Relaxed structures from a DFT study of these cases:
- Ti on Si's site with added H near the interface of nitrided SiO2 on the polar faces of 4H-SiC
- Ti on Si's site near the interface of nitrided SiO2 on the polar faces of 4H-SiC

They can include metastable forms and reference structures, such as a clean host or a free molecule. Learned potentials proposed many of the starting structures, and made any amorphous part.

A periodic cell (C83H4N13O62Si121Ti, net moment 1 μB), relaxed in HSE06:
284
Lattice="11.0972 0 0 -0.4268 11.089 0 -0.4669 -0.38 26.8402" pbc="T T T"
C 7.99 0.696 0.555
C 2.031 2.056 0.727
C 3.287 7.286 0.7
C 0.203 7.938 0.689
C 10.131 2.934 0.816
C 6.336 6.511 0.76
N 5.006 1.371 0.944
C 1.215 5.052 0.881
N 8.374 8.78 0.906
N 5.405 9.56 0.888
N 10.544 10.963 0.916
N 7.095 3.603 0.991
N 4.195 4.278 0.993
N 9.247 5.817 1.026
N 2.45 10.242 0.96
Si 9.731 1.128 1.323
Si 5.026 7.847 1.3
Si 1.991 8.543 1.344
Si 10.046 9.28 1.311
Si 7.104 10.001 1.27
Si 1.578 0.318 1.373
Si 6.682 1.897 1.365
Si 3.76 2.583 1.38
Si 0.766 3.326 1.441
Si 8.775 4.13 1.449
Si 2.946 5.511 1.44
Si 8.046 7.069 1.417
Si 4.139 10.752 1.38
Si 5.842 4.772 1.452
Si -0.161 6.242 1.479
C 9.684 1.127 3.225
C 4.992 7.765 3.211
C 1.991 8.489 3.239
C 10.126 9.231 3.221
C 7.129 10.023 3.195
C 1.578 0.373 3.26
C 6.71 1.85 3.253
C 3.712 2.585 3.272
C 0.746 3.327 3.306
C 8.831 4.081 3.312
C 5.856 4.823 3.316
C 2.882 5.558 3.306
C -0.12 6.28 3.328
C 7.978 7.049 3.289
C 4.142 10.727 3.263
Si 6.277 0.134 3.885
Si 3.286 0.863 3.9
Si 0.3 1.598 3.894
Si 8.406 2.347 3.897
Si 5.426 3.083 3.906
Si 2.453 3.823 3.923
Si 10.546 4.554 3.931
Si 7.557 5.321 3.932
Si 4.581 6.056 3.917
Si 1.59 6.778 3.916
Si 9.69 7.529 3.913
Si 6.698 8.291 3.867
Si 3.709 8.998 3.87
Si 0.722 9.733 3.88
Si 8.838 10.48 3.852
C 6.278 0.132 5.782
C 3.29 0.867 5.791
C 0.299 1.601 5.784
C 8.409 2.346 5.787
C 5.431 3.087 5.792
C 2.445 3.826 5.805
C 10.547 4.561 5.808
C 7.557 5.315 5.811
C 4.576 6.053 5.804
C 1.587 6.78 5.804
C 9.689 7.524 5.797
C 6.695 8.273 5.771
C 3.712 8.996 5.774
C 0.728 9.731 5.776
C 8.836 10.474 5.756
Si 1.582 0.366 6.403
Si 9.686 1.108 6.393
Si 6.704 1.855 6.415
Si 3.727 2.593 6.412
Si 0.732 3.329 6.411
Si 8.834 4.075 6.413
Si 5.852 4.815 6.425
Si 2.871 5.552 6.426
Si -0.126 6.292 6.419
Si 7.979 7.041 6.418
Si 4.995 7.776 6.416
Si 2.008 8.504 6.413
Si 10.117 9.247 6.402
Si 7.129 9.99 6.401
Si 4.145 10.723 6.406
C 1.586 0.366 8.293
C 9.682 1.107 8.27
C 6.701 1.86 8.302
C 3.733 2.598 8.287
C 0.729 3.332 8.289
C 8.832 4.079 8.289
C 5.851 4.813 8.312
C 2.869 5.548 8.311
C -0.128 6.293 8.3
C 7.981 7.035 8.309
C 4.993 7.769 8.304
C 2.006 8.5 8.302
C 10.117 9.245 8.286
C 7.127 9.984 8.291
C 4.147 10.723 8.298
Si -0.136 -0.12 8.904
Si 7.975 0.621 8.917
Si 4.993 1.362 8.935
Si 2.03 2.102 8.889
Si 10.103 2.836 8.886
Si 7.136 3.587 8.939
Si 1.156 5.068 8.924
Si 9.267 5.797 8.935
Si 6.273 6.539 8.94
Si 3.288 7.272 8.945
Si 0.295 8.015 8.937
Si 8.412 8.762 8.93
Si 5.421 9.487 8.937
Si 2.445 10.216 8.928
Si 4.149 4.317 8.95
C 2.061 2.171 10.736
C 10.095 2.831 10.75
C 10.889 -0.135 10.77
C 7.952 0.624 10.802
C 4.986 1.366 10.833
C 7.15 3.594 10.838
C 1.152 5.076 10.811
C 9.272 5.796 10.834
C 6.278 6.538 10.834
C 3.286 7.254 10.84
C 0.285 8.014 10.838
C 8.408 8.759 10.822
C 5.423 9.472 10.835
C 2.496 10.152 10.808
C 4.166 4.327 10.855
Si 0.718 3.315 11.296
Si 9.662 1.118 11.393
Si 6.694 1.87 11.435
Si 7.987 7.037 11.431
Si 7.118 9.986 11.437
Ti 1.589 0.379 11.485
Si 3.719 2.614 11.477
Si 8.876 4.066 11.461
Si 5.877 4.82 11.477
Si 2.861 5.54 11.473
Si -0.125 6.288 11.482
Si 4.987 7.743 11.481
Si 1.994 8.468 11.473
Si 10.108 9.258 11.457
Si 4.158 10.717 11.457
C 0.724 3.226 13.086
C 9.674 1.107 13.255
C 6.695 1.882 13.303
C 8.001 7.053 13.294
C 7.096 9.989 13.321
C 4.141 10.713 13.349
C 3.701 2.62 13.397
C 8.932 4.059 13.399
C 5.918 4.829 13.387
C 2.855 5.531 13.369
C -0.122 6.286 13.405
C 4.972 7.719 13.402
C 1.979 8.466 13.357
C 10.117 9.302 13.366
C 1.621 0.346 13.564
Si 6.261 0.157 13.937
Si 0.274 1.602 13.907
Si 8.424 2.343 13.91
Si 2.286 3.819 13.917
Si 7.667 5.333 13.932
Si 9.678 7.587 13.946
Si 3.686 8.978 13.92
Si 8.782 10.517 13.913
Si 3.336 0.882 14.031
Si 5.443 3.126 13.994
Si -0.337 4.478 13.958
Si 4.564 5.964 14.033
Si 6.696 8.255 13.955
Si 1.58 6.727 14.071
Si 0.732 9.705 14.071
C 1.03 4.12 15.315
H 0.146 1.763 15.374
H 6.707 8.258 15.435
O 8.422 2.166 15.545
O 7.923 5.489 15.546
O 3.485 8.938 15.54
O 8.555 10.716 15.548
O 3.67 0.976 15.646
N 6.318 0.409 15.678
O 4.536 5.658 15.671
N 9.503 7.797 15.658
N 5.408 3.106 15.754
N 1.622 6.811 15.848
N 0.742 9.417 15.813
Si 7.943 0.736 16.173
Si 5.088 1.47 16.294
Si 2.134 8.437 16.288
H 0.971 3.795 16.35
Si 8.942 6.373 16.441
Si 5.014 4.497 16.724
Si -0.61 8.782 16.692
O 10.284 5.486 16.756
Si 0.591 6.251 17.158
O 6.107 5.196 17.704
O 8.152 6.865 17.731
O 0.041 7.69 17.712
O 7.93 0.848 17.752
O 3.927 3.922 17.825
O 2.608 8.421 17.811
O 9.798 9.71 17.821
O 4.931 1.522 17.91
Si 6.841 6.376 18.523
O 1.143 5.654 18.59
Si 3.999 2.579 18.742
O 5.891 7.67 18.721
O 0.243 0.694 18.849
O 2.514 1.979 18.926
Si 10.005 10.484 19.218
Si 7.614 0.368 19.251
Si 2.444 8.862 19.34
O 6.007 10.342 19.299
O 2.02 10.42 19.324
Si 1.705 0.751 19.549
Si 5.497 8.857 19.749
O 8.551 10.802 19.769
O 7.439 5.82 19.909
Si 0.671 6.376 20.006
O 3.909 8.821 20.007
O 7.413 1.716 20.115
O 10.133 6.208 20.106
O 1.412 7.838 20.068
O 4.596 2.777 20.22
O -0.382 9.841 20.565
Si 8.796 5.509 20.73
O 8.911 3.881 20.826
O 6.192 8.482 21.148
O 1.44 0.878 21.156
Si 7.907 2.699 21.312
O 1.179 5.673 21.382
Si 5.119 2.603 21.735
Si 0.214 10.706 21.824
O 6.536 3.378 21.864
O 5.442 1.071 22.17
O 8.56 6.098 22.207
O 7.626 10.411 22.163
O 8.629 1.839 22.482
Si 6.618 9.21 22.506
O 10.534 0.095 22.765
O 3.992 3.113 22.756
O 1.258 9.938 22.798
Si 8.973 0.341 22.996
Si 1.289 5.778 22.985
O 5.348 9.822 23.284
O 7.348 8.141 23.422
O 1.839 4.366 23.51
Si 7.732 6.589 23.481
O 2.334 6.914 23.453
Si 5.293 0.242 23.552
O 6.396 5.697 23.68
O -0.094 6.107 23.745
O 3.733 0.213 23.885
Si 3.183 3.663 24.028
Si 2.036 10.364 24.159
O 8.622 0.027 24.562
O 4.579 7.315 24.679
O 6.144 0.88 24.794
O 4.189 4.685 24.773
Si 5.288 5.864 24.831
O 8.642 6.524 24.794
Si 2.984 7.522 24.791
O 2.552 9.053 24.921
O 1.516 0.141 25.132
O 2.64 2.547 25.067
Si 10.127 6.045 25.102
O -0.049 2.166 25.229
O 8.278 2.368 25.366
Si 7.607 0.869 25.52
O 9.983 4.469 25.487
Si 1.429 1.659 25.689
Si 9.739 2.911 25.841
O 2.541 6.716 26.136
O -0.301 7.136 26.136
O 6.1 5.872 26.22
H 0.788 4.677 26.632

A periodic cell (C83H4N13O62Si121Ti, charge -1), relaxed in HSE06:
284
Lattice="11.0972 0 0 -0.4268 11.089 0 -0.4669 -0.38 26.8402" pbc="T T T"
C 7.994 0.713 0.564
C 2.037 2.072 0.731
C 3.291 7.295 0.685
C 0.206 7.948 0.674
C 10.137 2.948 0.822
C 6.338 6.524 0.75
C 1.22 5.066 0.885
N 8.376 8.795 0.907
N 5.409 9.576 0.89
N 10.549 10.978 0.92
N 5.011 1.387 0.95
N 7.1 3.617 0.995
N 4.199 4.293 0.996
N 9.249 5.829 1.025
N 2.454 10.259 0.962
Si 9.735 1.143 1.331
Si 5.028 7.861 1.295
Si 1.995 8.555 1.334
Si 10.05 9.293 1.309
Si 7.107 10.017 1.275
Si 1.582 0.334 1.378
Si 6.686 1.912 1.373
Si 3.764 2.599 1.387
Si 0.771 3.341 1.448
Si 2.95 5.525 1.442
Si 8.047 7.082 1.415
Si 4.143 10.768 1.385
Si 8.78 4.144 1.454
Si 5.846 4.788 1.454
Si -0.158 6.256 1.476
C 9.687 1.144 3.231
C 4.995 7.781 3.209
C 1.994 8.504 3.233
C 10.129 9.246 3.221
C 7.133 10.04 3.199
C 1.581 0.39 3.264
C 6.714 1.868 3.26
C 3.715 2.602 3.278
C 0.75 3.343 3.312
C 8.834 4.097 3.317
C 5.859 4.84 3.318
C 2.886 5.574 3.308
C -0.117 6.297 3.327
C 7.98 7.064 3.289
C 4.145 10.744 3.266
Si 6.281 0.151 3.892
Si 3.289 0.88 3.908
Si 0.303 1.615 3.903
Si 8.41 2.364 3.907
Si 5.429 3.101 3.915
Si 2.456 3.84 3.932
Si 10.55 4.572 3.939
Si 7.56 5.337 3.939
Si 4.584 6.073 3.923
Si 1.592 6.795 3.919
Si 9.692 7.545 3.916
Si 6.701 8.307 3.87
Si 3.712 9.015 3.872
Si 0.726 9.749 3.883
Si 8.842 10.498 3.859
C 6.281 0.152 5.786
C 3.291 0.886 5.796
C 0.301 1.621 5.791
C 8.412 2.365 5.795
C 5.431 3.106 5.799
C 2.446 3.845 5.811
C 10.55 4.58 5.814
C 7.561 5.333 5.817
C 4.578 6.072 5.808
C 1.588 6.799 5.805
C 9.692 7.543 5.799
C 6.698 8.292 5.773
C 3.714 9.015 5.774
C 0.73 9.751 5.778
C 8.84 10.495 5.762
Si 1.583 0.387 6.415
Si 9.689 1.129 6.409
Si 6.706 1.875 6.427
Si 3.726 2.611 6.425
Si 0.734 3.348 6.427
Si 8.838 4.093 6.428
Si 5.854 4.834 6.435
Si 2.871 5.571 6.437
Si -0.123 6.31 6.43
Si 7.982 7.06 6.427
Si 4.997 7.796 6.422
Si 2.01 8.523 6.419
Si 10.119 9.267 6.41
Si 7.132 10.009 6.41
Si 4.148 10.743 6.413
C 1.585 0.391 8.301
C 9.684 1.133 8.285
C 6.701 1.883 8.311
C 3.728 2.618 8.298
C 0.729 3.352 8.302
C 8.836 4.098 8.301
C 5.852 4.833 8.318
C 2.868 5.567 8.317
C -0.125 6.313 8.308
C 7.983 7.056 8.313
C 4.995 7.791 8.305
C 2.008 8.522 8.303
C 10.119 9.267 8.289
C 7.129 10.007 8.296
C 4.15 10.747 8.3
Si -0.135 -0.099 8.921
Si 7.976 0.644 8.931
Si 2.025 2.126 8.92
Si 10.109 2.86 8.918
Si 1.156 5.084 8.946
Si 6.274 6.56 8.949
Si 0.296 8.037 8.945
Si 8.414 8.784 8.939
Si 5.422 9.51 8.945
Si 2.446 10.242 8.932
Si 4.992 1.389 8.951
Si 7.14 3.61 8.956
Si 4.149 4.336 8.961
Si 9.269 5.818 8.95
Si 3.29 7.292 8.952
C 10.887 -0.112 10.783
C 7.952 0.65 10.811
C 4.982 1.4 10.845
C 2.049 2.197 10.771
C 10.103 2.859 10.787
C 7.154 3.62 10.849
C 1.15 5.091 10.829
C 9.273 5.82 10.842
C 6.276 6.56 10.836
C 3.287 7.275 10.839
C 0.286 8.039 10.836
C 8.409 8.783 10.826
C 5.424 9.497 10.839
C 2.501 10.186 10.798
C 4.166 4.346 10.854
Si 9.661 1.142 11.417
Si 6.694 1.899 11.45
Si 0.72 3.343 11.382
Si 7.986 7.06 11.441
Si 7.12 10.009 11.448
Ti 1.588 0.395 11.512
Si 3.708 2.648 11.515
Si 8.878 4.097 11.498
Si 5.871 4.842 11.485
Si 2.863 5.555 11.48
Si -0.122 6.313 11.498
Si 4.985 7.765 11.49
Si 1.999 8.503 11.462
Si 10.109 9.278 11.474
Si 4.159 10.749 11.46
C 0.72 3.267 13.19
C 9.67 1.129 13.275
C 6.696 1.912 13.313
C 7.997 7.075 13.293
C 1.991 8.52 13.321
C 7.098 10.013 13.326
C 4.143 10.755 13.34
C 3.679 2.666 13.436
C 8.929 4.1 13.436
C 5.9 4.849 13.383
C 2.857 5.552 13.351
C -0.107 6.325 13.398
C 4.97 7.745 13.406
C 10.115 9.318 13.379
C 1.616 0.364 13.58
Si 6.263 0.183 13.936
Si 0.268 1.615 13.943
Si 8.424 2.376 13.934
Si 7.636 5.361 13.942
Si 3.689 9.021 13.913
Si 8.786 10.531 13.934
Si 3.329 0.916 14.041
Si 5.431 3.148 14.006
Si 4.55 5.985 14.041
Si 1.621 6.79 14.022
Si 9.679 7.595 13.959
Si 6.696 8.277 13.962
Si 2.246 3.906 14.055
Si -0.328 4.544 14.055
Si 0.731 9.713 14.097
H 0.118 1.681 15.412
H 6.704 8.289 15.44
O 3.492 9.026 15.523
O 8.415 2.175 15.566
C 0.989 4.344 15.567
O 7.784 5.545 15.554
O 8.552 10.723 15.567
N 6.316 0.417 15.676
O 3.663 0.986 15.654
O 4.535 5.647 15.672
N 1.758 6.846 15.735
N 9.482 7.764 15.659
N 5.411 3.107 15.765
N 0.749 9.386 15.822
H 0.709 3.394 16.029
Si 7.938 0.74 16.18
Si 5.085 1.471 16.295
Si 2.167 8.418 16.269
Si 8.885 6.35 16.449
Si 4.993 4.487 16.734
O 10.129 5.378 16.727
Si -0.509 8.582 16.71
Si 0.706 5.823 16.859
O 0.182 7.39 17.538
O 6.067 5.175 17.738
O 8.085 6.896 17.723
O 7.92 0.823 17.762
O 3.904 3.888 17.824
O 2.7 8.434 17.776
O 4.923 1.5 17.909
O 9.945 9.463 17.911
O 1.158 5.431 18.485
Si 6.809 6.365 18.531
Si 3.961 2.539 18.727
O 5.833 7.633 18.765
O 0.186 0.602 18.873
O 2.483 1.911 18.896
Si 7.612 0.283 19.24
Si 10.014 10.342 19.241
Si 2.426 8.801 19.298
O 5.953 10.314 19.293
O 1.965 10.353 19.322
Si 1.668 0.691 19.53
O 8.514 10.612 19.699
Si 0.671 6.257 19.816
Si 5.443 8.835 19.768
O 7.426 5.791 19.905
O 1.381 7.744 19.934
O 10.127 6.121 20.007
O 3.86 8.792 20.05
O 7.461 1.613 20.142
O 4.554 2.716 20.216
O -0.401 9.783 20.64
Si 8.807 5.462 20.677
O 8.903 3.831 20.795
O 1.432 0.846 21.144
O 6.16 8.498 21.168
Si 7.914 2.652 21.3
O 1.16 5.654 21.293
Si 5.111 2.553 21.715
O 6.529 3.327 21.824
Si 0.216 10.691 21.846
O 5.439 1.025 22.171
O 8.588 6.051 22.169
O 7.658 10.402 22.172
O 8.632 1.834 22.508
Si 6.642 9.204 22.512
O 10.553 0.105 22.802
O 4.01 3.069 22.759
O 1.269 9.939 22.823
Si 1.291 5.771 22.888
Si 8.989 0.339 23.015
O 5.405 9.817 23.346
O 1.861 4.365 23.434
Si 7.762 6.557 23.438
O 2.331 6.903 23.41
O 7.39 8.113 23.387
Si 5.312 0.229 23.573
O 6.416 5.683 23.667
O -0.069 6.088 23.712
O 3.759 0.186 23.927
Si 3.185 3.663 23.996
Si 2.047 10.351 24.182
O 8.625 0.028 24.582
O 4.574 7.303 24.64
O 4.197 4.681 24.744
O 6.152 0.907 24.804
Si 5.297 5.86 24.807
O 8.666 6.496 24.759
Si 2.976 7.494 24.759
O 2.539 9.022 24.931
O 2.625 2.569 25.054
Si 10.158 6.041 25.07
O 1.538 0.141 25.156
O -0.05 2.152 25.236
O 8.287 2.381 25.374
Si 7.614 0.884 25.528
O 10.017 4.472 25.489
Si 1.436 1.666 25.692
Si 9.75 2.919 25.845
O 2.557 6.694 26.122
O -0.295 7.143 26.118
O 6.093 5.883 26.209
H 0.795 4.688 26.637

A periodic cell (C83H4N13O62Si121Ti, charge -2, net moment 1 μB), relaxed in HSE06:
284
Lattice="11.0972 0 0 -0.4268 11.089 0 -0.4669 -0.38 26.8402" pbc="T T T"
C 7.994 0.714 0.56
C 2.036 2.074 0.729
C 6.335 6.527 0.749
C 3.29 7.296 0.684
C 0.206 7.95 0.672
C 10.135 2.95 0.82
N 5.009 1.389 0.945
C 1.219 5.067 0.881
N 8.375 8.796 0.902
N 5.408 9.577 0.886
N 10.548 10.98 0.915
N 7.098 3.62 0.989
N 4.197 4.295 0.991
N 9.248 5.831 1.019
N 2.453 10.26 0.958
Si 9.735 1.144 1.333
Si 5.026 7.863 1.298
Si 1.994 8.557 1.335
Si 10.049 9.295 1.311
Si 7.106 10.018 1.277
Si 1.581 0.335 1.38
Si 6.685 1.915 1.373
Si 3.764 2.6 1.389
Si 0.77 3.343 1.449
Si 2.949 5.527 1.443
Si 8.046 7.084 1.415
Si 4.141 10.769 1.387
Si 8.778 4.147 1.454
Si 5.845 4.79 1.454
Si -0.16 6.258 1.476
C 9.686 1.147 3.227
C 4.993 7.783 3.207
C 1.993 8.506 3.231
C 10.128 9.248 3.217
C 7.131 10.042 3.195
C 1.58 0.392 3.261
C 6.712 1.869 3.254
C 3.714 2.604 3.274
C 0.748 3.345 3.308
C 8.832 4.1 3.312
C 5.857 4.843 3.314
C 2.884 5.576 3.305
C -0.119 6.299 3.322
C 7.978 7.067 3.285
C 4.143 10.746 3.263
Si 6.279 0.154 3.894
Si 3.287 0.882 3.911
Si 0.302 1.616 3.907
Si 8.408 2.366 3.908
Si 5.428 3.103 3.915
Si 2.454 3.842 3.933
Si 10.548 4.574 3.939
Si 7.558 5.34 3.94
Si 4.582 6.074 3.925
Si 1.591 6.796 3.921
Si 9.691 7.546 3.917
Si 6.699 8.309 3.873
Si 3.71 9.017 3.876
Si 0.725 9.752 3.886
Si 8.84 10.5 3.861
C 6.28 0.154 5.783
C 3.289 0.887 5.794
C 0.3 1.622 5.789
C 8.409 2.368 5.79
C 5.43 3.108 5.793
C 2.444 3.847 5.807
C 10.546 4.583 5.809
C 7.558 5.336 5.813
C 4.576 6.074 5.806
C 1.587 6.8 5.802
C 9.69 7.544 5.794
C 6.696 8.295 5.771
C 3.713 9.017 5.772
C 0.729 9.753 5.775
C 8.838 10.497 5.757
Si 1.583 0.388 6.429
Si 9.687 1.132 6.411
Si 6.703 1.877 6.43
Si 3.725 2.613 6.426
Si 0.73 3.351 6.428
Si 8.835 4.096 6.43
Si 5.851 4.836 6.438
Si 2.868 5.572 6.441
Si -0.125 6.313 6.433
Si 7.98 7.062 6.43
Si 4.994 7.798 6.428
Si 2.008 8.525 6.426
Si 10.118 9.268 6.413
Si 7.131 10.012 6.414
Si 4.146 10.745 6.421
C 1.584 0.392 8.307
C 9.679 1.137 8.276
C 6.697 1.886 8.308
C 3.729 2.62 8.287
C 0.723 3.358 8.291
C 8.833 4.102 8.298
C 5.85 4.835 8.316
C 2.866 5.567 8.316
C -0.128 6.317 8.306
C 7.981 7.059 8.311
C 4.993 7.793 8.306
C 2.007 8.522 8.3
C 10.117 9.267 8.281
C 7.129 10.009 8.295
C 4.15 10.748 8.298
Si -0.143 -0.097 8.934
Si 7.973 0.648 8.935
Si 2.023 2.136 8.927
Si 10.108 2.861 8.919
Si 1.151 5.085 8.95
Si 0.295 8.044 8.948
Si 8.417 8.788 8.944
Si 4.985 1.389 8.954
Si 7.137 3.611 8.957
Si 4.146 4.333 8.965
Si 9.267 5.821 8.951
Si 6.272 6.562 8.952
Si 3.286 7.293 8.959
Si 5.421 9.513 8.953
Si 2.447 10.241 8.959
C 2.046 2.252 10.743
C 10.836 -0.109 10.762
C 7.933 0.658 10.81
C 4.97 1.399 10.846
C 10.098 2.863 10.783
C 7.151 3.621 10.847
C 1.141 5.107 10.829
C 9.271 5.823 10.841
C 6.278 6.56 10.836
C 3.29 7.261 10.842
C 0.287 8.05 10.836
C 8.412 8.778 10.828
C 5.439 9.493 10.842
C 2.542 10.146 10.795
C 4.17 4.344 10.855
Si 9.656 1.134 11.406
Si 6.679 1.898 11.447
Si 0.725 3.347 11.372
Si 7.987 7.062 11.44
Si 7.126 10.011 11.446
Ti 1.593 0.402 11.543
Si 3.682 2.644 11.507
Si 8.879 4.096 11.491
Si 5.869 4.842 11.482
Si 2.862 5.549 11.478
Si -0.123 6.327 11.493
Si 4.985 7.765 11.488
Si 2.01 8.509 11.459
Si 10.113 9.303 11.466
Si 4.155 10.737 11.457
C 0.719 3.259 13.184
C 9.669 1.127 13.268
C 6.693 1.912 13.312
C 7.998 7.073 13.296
C 1.988 8.519 13.33
C 7.101 10.013 13.327
C 4.141 10.755 13.349
C 3.672 2.661 13.442
C 8.927 4.099 13.43
C 5.899 4.848 13.381
C 2.856 5.549 13.352
C -0.108 6.323 13.395
C 4.971 7.744 13.405
C 10.12 9.318 13.384
C 1.615 0.361 13.687
Si 6.261 0.18 13.933
Si 8.428 2.372 13.923
Si 7.636 5.357 13.937
Si 3.686 9.022 13.914
Si 8.793 10.532 13.927
Si 0.269 1.605 13.958
Si 5.425 3.145 13.998
Si 2.243 3.897 14.047
Si -0.326 4.537 14.04
Si 4.549 5.984 14.033
Si 1.62 6.789 14.019
Si 9.684 7.596 13.955
Si 6.696 8.277 13.957
Si 3.314 0.911 14.07
Si 0.733 9.726 14.123
H 0.036 1.74 15.412
H 6.708 8.288 15.436
O 3.498 9.009 15.53
O 8.418 2.18 15.561
C 0.986 4.336 15.562
O 7.783 5.533 15.554
O 8.567 10.721 15.566
N 6.333 0.415 15.679
O 3.692 0.991 15.681
O 4.54 5.652 15.672
N 1.751 6.83 15.739
N 9.495 7.742 15.664
N 5.427 3.111 15.763
N 0.752 9.36 15.852
H 0.697 3.383 16.01
Si 7.955 0.741 16.169
Si 5.113 1.476 16.297
Si 2.172 8.399 16.267
Si 8.89 6.331 16.445
Si 4.995 4.486 16.722
O 10.124 5.355 16.748
Si -0.501 8.552 16.723
Si 0.706 5.799 16.854
O 0.176 7.359 17.567
O 6.062 5.17 17.744
O 8.089 6.883 17.722
O 7.943 0.825 17.756
O 3.905 3.886 17.817
O 2.712 8.399 17.778
O 4.963 1.514 17.919
O 9.938 9.433 17.926
O 1.165 5.407 18.49
Si 6.81 6.36 18.524
Si 3.972 2.538 18.715
O 5.839 7.633 18.76
O 0.195 0.586 18.864
O 2.5 1.892 18.881
Si 7.622 0.286 19.228
Si 10.016 10.332 19.237
Si 2.436 8.785 19.291
O 1.97 10.336 19.313
O 5.965 10.314 19.286
Si 1.679 0.677 19.512
O 8.522 10.622 19.706
Si 0.67 6.254 19.801
Si 5.451 8.836 19.758
O 7.421 5.793 19.906
O 1.392 7.735 19.942
O 10.125 6.122 20.007
O 3.869 8.794 20.049
O 7.459 1.613 20.137
O 4.545 2.723 20.216
O -0.4 9.778 20.642
Si 8.805 5.463 20.671
O 8.9 3.832 20.792
O 1.443 0.84 21.128
O 6.169 8.501 21.16
Si 7.912 2.652 21.293
O 1.151 5.649 21.289
Si 5.108 2.554 21.708
O 6.527 3.326 21.821
Si 0.221 10.693 21.837
O 5.437 1.026 22.165
O 8.588 6.048 22.167
O 7.667 10.4 22.175
O 8.629 1.836 22.503
Si 6.647 9.205 22.506
O 10.56 0.118 22.792
O 4.011 3.068 22.761
O 1.27 9.944 22.821
Si 1.286 5.771 22.88
Si 8.995 0.344 23.012
O 5.408 9.818 23.337
O 1.861 4.367 23.429
Si 7.762 6.555 23.434
O 2.324 6.905 23.406
O 7.389 8.11 23.383
Si 5.316 0.23 23.567
O 6.415 5.682 23.664
O -0.072 6.087 23.71
O 3.763 0.186 23.926
Si 3.183 3.665 23.994
Si 2.048 10.355 24.179
O 8.633 0.032 24.579
O 4.57 7.304 24.624
O 4.195 4.684 24.741
O 6.159 0.906 24.795
Si 5.294 5.863 24.804
O 8.665 6.496 24.756
Si 2.972 7.494 24.754
O 2.538 9.023 24.924
O 2.623 2.571 25.05
Si 10.157 6.042 25.069
O 1.539 0.145 25.151
O -0.05 2.154 25.233
O 8.288 2.382 25.369
Si 7.618 0.884 25.528
O 10.015 4.471 25.483
Si 1.434 1.668 25.694
Si 9.75 2.92 25.846
O 2.56 6.696 26.118
O -0.296 7.145 26.113
O 6.088 5.892 26.204
H 0.795 4.689 26.633
